According to transition-state theory on optB88-vdW//r2SCAN+rVV10, the reaction Mo(NtBu)2(NMe2)* + H2 → MoH(NtBu)(NHtBu)(NMe2)* on a-HfO2 (6.7 OH/nm²) after the reaction O-H* + Mo(NtBu)2(NMe2)2 → O-Mo(NtBu)2(NMe2)* + HNMe2 (lateral cell area 2.39 nm², under 10 Pa of gas) (remark: not checked against measurements; one patch of a glass that a learned potential made; other bonds change too; the product can fall back, so it assumes a further step that takes 1 s; the reference surface relaxed to a lower form; with estimated vibrations) has a log10 of the site-normalized net reaction rate in s⁻¹ at 150 °C, with competing channels neglected of -13.8, a log10 of the site-normalized net reaction rate in s⁻¹ at 250 °C, with competing channels neglected of -13.0, a log10 of the site-normalized net reaction rate in s⁻¹ at 350 °C, with competing channels neglected of -12.8 and a log10 of the site-normalized net reaction rate in s⁻¹ at 450 °C, with competing channels neglected of -12.6.
According to transition-state theory on optB88-vdW//r2SCAN+rVV10, the reaction [C8H17O3P]H* + Ru(EtCp)2 → [C8H17O3P]Ru(EtCp)* + EtCpH (Ru(EtCp)2 = bis(ethylcyclopentadienyl)ruthenium) at a full inhibitor layer of octylphosphonic acid (bound by OctPO3H2 + NH2* → PC8H18O3* + NH3; 4.3 per nm²) on amorphous Si3N4 with 4.3 NH2 and 4.3 NH per nm² (1.16 nm² cell, gas at 10 Pa) (remark: not checked against measurements; from a constrained structure, not a true saddle; its edge-sharing tetrahedra may be unusually reactive; one patch of a glass that a learned potential made; the final products' energy is unknown; the slab has a lower form; with estimated vibrations) has a log10 of the site-normalized net reaction rate in s⁻¹ at 150 °C, with competing channels neglected of -84.1, a log10 of the site-normalized net reaction rate in s⁻¹ at 250 °C, with competing channels neglected of -68.3 and a log10 of the site-normalized net reaction rate in s⁻¹ at 350 °C, with competing channels neglected of -57.5.
At the transition-state theory on ωB97M-V//r2SCAN+rVV10 level, the reaction O-[C3H9Si]* + Ir(MeCp)(chd) → O-Ir(chd)* + [C3H9Si]MeCp (Ir(MeCp)(chd) = (1,3-cyclohexadiene)(methylcyclopentadienyl)iridium) at a full inhibitor layer of (dimethylamino)trimethylsilane (bound by SiMe3(NMe2) + H* → SiC3H9* + C2H7N; 2.8 per nm²), less one molecule per cell, on amorphous SiO2 with 4.1 OH per 100 Å² of surface (lateral cell area 1.45 nm², under 10 Pa of gas) (remark: not checked against measurements; from a constrained structure, not a true saddle; one patch of a glass that a learned potential made; the final products' energy is unknown; the slab has a lower form; with estimated vibrations) shows a log10 of the site-normalized net reaction rate in s⁻¹ at 150 °C, with competing channels neglected of -34.3, a log10 of the site-normalized net reaction rate in s⁻¹ at 250 °C, with competing channels neglected of -28.1 and a log10 of the site-normalized net reaction rate in s⁻¹ at 350 °C, with competing channels neglected of -23.9.
At the transition-state theory on r2SCAN+rVV10 level, the reaction O-H* + Ru(EtCp)2 → O-Ru(EtCp)* + EtCpH (Ru(EtCp)2 = bis(ethylcyclopentadienyl)ruthenium) at a full inhibitor layer of 3-hexyne (bound by hexyne + H* → C6H11*; 3.1 per nm²) on H/O/TiN(111) with a full O layer on the next-layer N sites and an H:O ratio of 1:3, H sitting on O (lateral cell area 1.62 nm², under 10 Pa of gas) (remark: not checked against measurements; from a constrained structure, not a true saddle; the final products' energy is unknown; with estimated vibrations) shows a log10 of the site-normalized net reaction rate in s⁻¹ at 150 °C, with competing channels neglected of -55.7, a log10 of the site-normalized net reaction rate in s⁻¹ at 250 °C, with competing channels neglected of -45.2 and a log10 of the site-normalized net reaction rate in s⁻¹ at 350 °C, with competing channels neglected of -38.1.
At the transition-state theory on rev-vdW-DF2//r2SCAN+rVV10 level, the reaction SiH2(NEt2)2 → C8H21N2Si* + H* (by C-H scission; SiH2(NEt2)2 = bis(diethylamino)silane) at a full inhibitor layer of butanethiol (bound by BuSH → C4H9S* + ½ H2; 6.1 per nm²), less one molecule per cell, on bare Cu(111) (1.48 nm² cell, gas at 10 Pa) (remark: not checked against measurements; an unconfirmed saddle; assumes that the H is carried off; with estimated vibrations) shows a log10 of the site-normalized net reaction rate in s⁻¹ at 150 °C, with competing channels neglected of -24.6, a log10 of the site-normalized net reaction rate in s⁻¹ at 250 °C, with competing channels neglected of -20.4 and a log10 of the site-normalized net reaction rate in s⁻¹ at 350 °C, with competing channels neglected of -17.6.
At the transition-state theory on HSE06-D3(BJ)//r2SCAN+rVV10 level, the reaction RuCp2 → Ru(C5H5)* + C5H5* (RuCp2 = bis(cyclopentadienyl)ruthenium) on a-MoO3 with 4.1 OH/nm² (Mo native oxide model) (lateral cell area 1.46 nm², under 10 Pa of gas) (remark: r2SCAN+rVV10 missed its lab check on sticking probabilities; a higher saddle may lie on the way; a lower path may exist; a structure isn't fully relaxed; an electron probably moves on adsorption; its electronic state is in doubt; one patch of a glass that a learned potential made; the adsorbed molecule is an ion; the path was followed in a higher electronic state; the product can fall back, so it assumes a further step that takes 1 s; the saddle covers only part of the step; with estimated vibrations) shows a log10 of the site-normalized net reaction rate in s⁻¹ at 150 °C, with competing channels neglected of -41.7, a log10 of the site-normalized net reaction rate in s⁻¹ at 250 °C, with competing channels neglected of -34.2, a log10 of the site-normalized net reaction rate in s⁻¹ at 350 °C, with competing channels neglected of -30.4 and a log10 of the site-normalized net reaction rate in s⁻¹ at 450 °C, with competing channels neglected of -28.0.
According to transition-state theory on optB88-vdW//r2SCAN+rVV10, the reaction Ru(acac)3 → Ru(acac)2* + acac* (Ru(acac)3 = tris(acetylacetonato)ruthenium) at a full inhibitor layer of bis(dimethylamino)dimethylsilane (bound by SiMe2(NMe2)2 → SiC6H17N2* + ½ H2; 1.9 per nm²), less one molecule per cell, on Ru(0001) (clean surface) (lateral cell area 1.57 nm², under 10 Pa of gas) (remark: not checked against measurements; from a constrained structure, not a true saddle; the product can fall back, so it assumes a further step that takes 1 s; the top may be a constrained point on the way into the layer; with estimated vibrations) has a log10 of the site-normalized net reaction rate in s⁻¹ at 150 °C, with competing channels neglected of -10.2, a log10 of the site-normalized net reaction rate in s⁻¹ at 250 °C, with competing channels neglected of -8.3 and a log10 of the site-normalized net reaction rate in s⁻¹ at 350 °C, with competing channels neglected of -8.1.
At the transition-state theory on rev-vdW-DF2//r2SCAN+rVV10 level, the reaction Ru(tmm)(CO)3 → C7H5O3Ru* + H* (by C-H scission, and then H2O leaves to the gas; Ru(tmm)(CO)3 = tricarbonyl(trimethylenemethane)ruthenium) at a full inhibitor layer of butanethiol (bound by BuSH + OH* → C4H9S* + H2O; 5.7 per nm²), less one molecule per cell, on wurtzite-type CoO(0001) surface with a bridging OH coverage of 5.7 nm⁻² (model of the native oxide of Co) (lateral cell area 1.40 nm², under 10 Pa of gas) (remark: not checked against measurements; from a constrained structure, not a true saddle; the highest top is that of the by-product's leaving; the true top may be higher; this method nearly closes the oxide's gap; with estimated vibrations) shows a log10 of the site-normalized net reaction rate in s⁻¹ at 150 °C, with competing channels neglected of -36.5, a log10 of the site-normalized net reaction rate in s⁻¹ at 250 °C, with competing channels neglected of -29.7 and a log10 of the site-normalized net reaction rate in s⁻¹ at 350 °C, with competing channels neglected of -25.0.
At the transition-state theory on rev-vdW-DF2//r2SCAN+rVV10 level, the reaction CH3S* → CH3* + S* at a full inhibitor layer of methanethiol (bound by MeSH → CH3S* + ½ H2; 7.8 per nm²) on bare Mo(110) (1.54 nm² cell) (remark: r2SCAN+rVV10 missed its lab check on layers' densities and losses; the product can fall back, so it assumes a further step that takes 1 s; the products may lie far above their lowest places; with estimated vibrations) shows a log10 of the site-normalized net reaction rate in s⁻¹ at 150 °C, with competing channels neglected of 2.9, a log10 of the site-normalized net reaction rate in s⁻¹ at 250 °C, with competing channels neglected of 2.2 and a log10 of the site-normalized net reaction rate in s⁻¹ at 350 °C, with competing channels neglected of 1.8.
According to transition-state theory on r2SCAN+rVV10, the reaction HfCl4 → HfCl3* + Cl* at a full inhibitor layer of butylphosphonic acid (bound by BuPO3H2 → PC4H10O3* + ½ H2; 5.4 per nm²), less one molecule per cell, on bare Co(0001) (1.47 nm² cell, gas at 10 Pa) (remark: not checked against measurements; from a constrained structure, not a true saddle; the inhibitors move aside, over an unknown barrier; the product can fall back, so it assumes a further step that takes 1 s; the top may be a constrained point on the way into the layer; with estimated vibrations) has a log10 of the site-normalized net reaction rate in s⁻¹ at 150 °C, with competing channels neglected of 1.7, a log10 of the site-normalized net reaction rate in s⁻¹ at 250 °C, with competing channels neglected of -1.0 and a log10 of the site-normalized net reaction rate in s⁻¹ at 350 °C, with competing channels neglected of -2.8.
At the transition-state theory on optB88-vdW//r2SCAN+rVV10 level, the reaction LaCp3 → C15H14La* + H* (by C-H scission; LaCp3 = tris(cyclopentadienyl)lanthanum) at a full inhibitor layer of butanethiol (bound by BuSH → C4H9S* + ½ H2; 6.1 per nm²), less one molecule per cell, on bare W(110) (1.48 nm² cell, gas at 10 Pa) (remark: not checked against measurements; from a constrained structure, not a true saddle; the final products' energy is unknown; the inhibitors move aside, over an unknown barrier; the reference layer relaxed to a lower form; the top may be a constrained point on the way into the layer; with estimated vibrations) shows a log10 of the site-normalized net reaction rate in s⁻¹ at 150 °C, with competing channels neglected of -40.2, a log10 of the site-normalized net reaction rate in s⁻¹ at 250 °C, with competing channels neglected of -33.0 and a log10 of the site-normalized net reaction rate in s⁻¹ at 350 °C, with competing channels neglected of -28.1.
At the transition-state theory on rev-vdW-DF2//r2SCAN+rVV10 level, the reaction Ru(EtCp)2 → C14H17Ru* + H* (by C-H scission; Ru(EtCp)2 = bis(ethylcyclopentadienyl)ruthenium) at a full inhibitor layer of aniline (bound by aniline → C6H6N* + H*; 2.7 per nm²) on bare (010) surface plane of NiSi (Pnma indexing, shortest cell edge along b) (lateral cell area 1.13 nm², under 10 Pa of gas) (remark: not checked against measurements; from a constrained structure, not a true saddle; the slab has a lower form; the top may be a constrained point on the way into the layer; with estimated vibrations) shows a log10 of the site-normalized net reaction rate in s⁻¹ at 150 °C, with competing channels neglected of -12.0, a log10 of the site-normalized net reaction rate in s⁻¹ at 250 °C, with competing channels neglected of -9.9 and a log10 of the site-normalized net reaction rate in s⁻¹ at 350 °C, with competing channels neglected of -8.5.
According to transition-state theory on HSE06-D3(BJ)//r2SCAN+rVV10, the reaction O-H* + MoCl5 → O-MoCl4* + HCl at a full inhibitor layer of ethanol (bound by EtOH + OH* → C2H5O* + H2O; 3.4 per nm²) on amorphous WO3 with 4.1 OH per nm² (a model of tungsten's native oxide) (1.46 nm² cell, gas at 10 Pa) (remark: not checked against measurements; a surface atom is drawn up, over an unknown barrier; from a constrained structure, not a true saddle; one patch of a glass that a learned potential made; the products lie above the transition state; with estimated vibrations) has a log10 of the site-normalized net reaction rate in s⁻¹ at 250 °C, with competing channels neglected of 3.2, a log10 of the site-normalized net reaction rate in s⁻¹ at 400 °C, with competing channels neglected of 2.6 and a log10 of the site-normalized net reaction rate in s⁻¹ at 550 °C, with competing channels neglected of 2.2.
According to transition-state theory on HSE06-D3(BJ)//r2SCAN+rVV10, the reaction Si-H* + Si3H8 → Si-SiH3* + SiH3(SiH3) on Si(110) at 1 ML H coverage (one H on every top-layer Si) (lateral cell area 1.25 nm², under 10 Pa of gas) (remark: r2SCAN+rVV10 missed its lab check on sticking probabilities) has a log10 of the site-normalized net reaction rate in s⁻¹ at 150 °C, with competing channels neglected of -23.0, a log10 of the site-normalized net reaction rate in s⁻¹ at 250 °C, with competing channels neglected of -18.7, a log10 of the site-normalized net reaction rate in s⁻¹ at 350 °C, with competing channels neglected of -15.8 and a log10 of the site-normalized net reaction rate in s⁻¹ at 450 °C, with competing channels neglected of -13.6.
At the transition-state theory on optB88-vdW//r2SCAN+rVV10 level, the reaction Ru(tmm)(CO)3 → RuC7H6O3* (in which the surface's O-H bond parts; Ru(tmm)(CO)3 = tricarbonyl(trimethylenemethane)ruthenium) at a full inhibitor layer of butanethiol (bound by BuSH + OH* → C4H9S* + H2O; 5.8 per nm²) on hexagonal La2O3(0001) surface with a hydroxyl density of 10.0 OH/nm² (lateral cell area 1.20 nm², under 10 Pa of gas) (remark: not checked against measurements; from a constrained structure, not a true saddle; the final products' energy is unknown; the slab has a lower form; the surface has many forms, and lower ones may exist; with estimated vibrations) shows a log10 of the site-normalized net reaction rate in s⁻¹ at 150 °C, with competing channels neglected of -67.7, a log10 of the site-normalized net reaction rate in s⁻¹ at 250 °C, with competing channels neglected of -55.0 and a log10 of the site-normalized net reaction rate in s⁻¹ at 350 °C, with competing channels neglected of -46.4.